## zinc tin fluoride (ZnSnF₄) (space group No. 2)
r²SCAN+rVV10 results
ΔHf: -2.52 eV atom⁻¹

## copper zinc germanide (Cu₆ZnGe) (space group No. 187)
r²SCAN+rVV10 results
particle elongation (Gibbs–Wulff construction): 1.07
equilibrium crystal shape (ECS) flatness: 1
fraction of the Wulff shape covered by the predominant {hkl} family: 40 %
Wulff-averaged surface energy: 1.546 J/m2
formation energy of a 5 nm nanoparticle: 0.111 eV atom⁻¹
equilibrium morphology sphericity: 0.94

## SrGa(HAsO₄)(AsO₄)·2H₂O (space group No. 4), without spin polarization
r²SCAN+rVV10 results
V/N: 12.3 Å3/atom

## potassium nickel fluoride (K₂Ni₃F₈) (space group No. 166)
r²SCAN+U results
Wulff-averaged surface energy: 0.48 J/m2
fraction of the Wulff shape covered by the predominant {hkl} family: 35 %
equilibrium crystal shape (ECS) flatness: 1.51
particle elongation (Gibbs–Wulff construction): 1
equilibrium morphology sphericity: 0.902
formation energy of a 5 nm nanoparticle: -2.460 eV atom⁻¹

## rubidium magnesium bromide (Rb₄MgBr₆) (space group No. 167), (11-23)-oriented surface
r²SCAN+rVV10 results
γ_surf: 0.30 J/m2

## potassium silver tin selenide (K₃AgSn₃Se₈) (space group No. 125)
r²SCAN+rVV10 results
D_calc: 4.60 g cm⁻³
energy relative to competing phases: 1 meV atom⁻¹
E_coh per atom: 3.32 eV atom⁻¹
observed: density = 4.592 g/cm³ (tetragonal, single crystal, calculated from X-ray cell)

## Ti3NiAl2C (space group Fd-3m)
r2SCAN results
V/N: 13.3 Å3/atom

## LiSr4B3N6 (space group Im-3m), (211) surface
r2SCAN results
γ_surf: 0.95 J/m2

## calcium magnesium copper phosphide (Ca₃Mg₂Cu₂P₄) (space group No. 164), Liᵢ defect
a hydrogen-like model (on r²SCAN's band mass) results
remark: a hydrogen-like estimate
donor level below the CBM: 0.03 eV
depth ΔE of the deepest defect level from the closer of Ec and Ev: 0.03 eV

## barium bismuth oxide (BaBi₂O₆) (space group No. 162)
r2SCAN results
V/N: 17.5 Å3/atom

## HgAsP (space group R3m)
r²SCAN+rVV10 results
bulk modulus: 30 GPa

## calcium manganese oxide (Ca₂Mn₃O₈) (space group No. 12), (31-1)-oriented surface
r2SCAN results
ionization potential (IP): 5.76 eV

## Ruddlesden–Popper Ba₃Sn₂O₇
DD-r²SCANH with spin-orbit coupling results
DD-r²SCANH direct–fundamental gap difference Eg,dir − Eg: 0.26 eV

## intermetallic Li₂CaPt₃ (space group No. 191), (10-11)-oriented surface
r2SCAN results
work function φ: 3.29 eV

## CuGa2AsTe2 (space group I-4m2)
HSE06 results
calculated band-gap energy: 0.94 eV

## GaAl2N3 (space group Cm), (101) surface
HSE06, as a correction to r²SCAN results
electron affinity χ calculated with HSE06: 1.87 eV
IP (HSE06, most stable facet): 6.59 eV

## potassium scandium bismuth sulfide (K₂Sc₂Bi₂S) (space group No. 139)
r²SCAN+rVV10 results
D_calc: 4.74 g cm⁻³
energy relative to competing phases: -39 meV atom⁻¹
E_coh per atom: 3.78 eV atom⁻¹
density of states at the Fermi level: 0.18 per eV per atom

## GeSi₂Se₆ (space group No. 15)
DD-RSH-CAM with spin-orbit coupling results
calculated Eg^dir − Eg (DD-RSH-CAM): 0.00 eV

## Ge₅F₁₂ (space group No. 14)
r2SCAN results
net magnetization: 0.00 μB/atom

## Y₅P₄S (space group No. 87)
r²SCAN+rVV10 results
remark: 100% if the elements aren't told apart
fraction of the Wulff shape covered by the predominant {hkl} family: 67 %

## Al₂Te₄O₁₁ (space group No. 14)
HSE06 results
calculated min. direct gap: 4.05 eV
calculated fundamental gap including spin–orbit effects: 3.92 eV

## Ag3AsSe4 (space group Pmn21), Pd on Ag's site
the study of a defect in HSE06 (with r²SCAN+rVV10's lattice and size correction) results
depth of the defect donor level from the conduction band edge (HSE06 hybrid functional): 0.80 eV
EA − E_VBM of the defect (HSE06): 0.95 eV
HSE06 depth of the defect's deepest level from the nearer band edge: 0.25 eV

## calcium ruthenium aluminum boride (CaRu₂Al₂B) (space group No. 123), (001)-oriented surface
PBEsol results
work function φ: 2.72 eV

## La₁₆Bi₁₆O₄₇Se (space group No. 1)
B3LYP results
calculated fundamental gap including spin–orbit effects: 4.00 eV
D_calc: 6.41 g cm⁻³
energy relative to competing phases: 97 meV atom⁻¹